At the r2SCAN+rVV10 level, MoZnInF6 (P312) shows a net magnetization of 0.33 μB per atom. At the r2SCAN+rVV10 level, Y$_{4}$In$_{2}$O$_{9}$ (Cm, monoclinic) (remark: doubtful: it includes the strain energy of another functional's geometry) shows an energy relative to the composition-weighted average of Y$_{2}$O$_{3}$ and In$_{2}$O$_{3}$ in their C2/m forms of 35.37 meV per atom. At the PET-MAD-S 1.6 (machine-learned potential) level, Bi substituting for As (8-fold site) in WAs$_{2}$ (C2/m, monoclinic) (1 out of 24) shows an energy of substitution of 1.45 eV. At the WC level, CaFeNiSi$_{2}$ (I$\bar{4}$m2, tetragonal) shows a density of states within about 0.2 eV of the Fermi energy of 0.516 states/eV per atom. According to PBEsol+SOC, an Y$_{3}$Co$_{2}$Zn(110) slab (P4/mmm, tetragonal) (film thickness 4.7 Å) has a surface energy γ of 1.14 J m⁻². According to hybrid DFT (HSE06), a slab cut parallel to the (110) plane of VPd$_{2}$Cu (about 8 Å thick, with lithium in place of the outermost copper) has a density of states within about 0.2 eV of the Fermi energy of 0.677 states/eV per atom. According to MACE-MPA-0 (machine-learned potential), SrS3 (Aea2) has an average volume per atom of 26.3 Å³ per atom. According to DFT (LDA), As substituting for Si in GeSiC (I$\bar{4}$m2, tetragonal) (1 out of 10) has a density of states within about 0.4 eV of the Fermi energy of 0.155 states/eV per atom. According to hybrid DFT (HSE06), an InSbTe$_{4}$(010) slab (C2/m, monoclinic) (film thickness 6.5 Å) has a calculated E$_{g}$ of 0.45 eV. According to HISS+SOC, the (010) surface of LiInF3 (P-1) (9.5 Å film) has a calculated E$_{g}$ of 0.00 eV. At the DFT-PBEsol level, an Y$_{3}$Sn$_{7}$(100) slab (Cmmm, orthorhombic) (film thickness 8.7 Å) shows a vacuum work function of 3.88 eV. At the DFT (LDA) level, Ta$_{4}$V$_{2}$Si$_{5}$ (C2/c, monoclinic) shows a density of states within about 0.4 eV of the Fermi energy of 0.551 states/eV per atom. At the vdW-DF-cx level, a sheet of Cu2SnCl6 (R-3) (1 layer) shows an ionization potential of 5.84 eV. According to hybrid DFT (HSE06), a Hf$_{2}$Pd$_{3}$Ag(110) slab (P4mm, tetragonal) (film thickness 4.8 Å) (remark: doubtful: it includes the strain energy of another functional's geometry) has a surface energy γ of 1.55 J m⁻². According to DFT (r2SCAN), a EuAl$_{2}$Ge$_{2}$(11$\bar{2}$0) slab (P$\bar{3}$m1, trigonal) (film thickness 4.2 Å) has an ionization potential of 3.77 eV. At the DFT (LDA) level, Fe substituting for Si in high-pressure clinoenstatite (MgSiO$_{3}$) (x_Fe = 12.5%) shows a net spin magnetisation per cell of 4 Bohr magnetons and a max. atomic spin moment m$_{s}$ of 2.955 Bohr magnetons.